* defect in Si with 1 extra B and 4 missing Si (q = −2, structure 456369): PBEsol energy change from the start -1.68 eV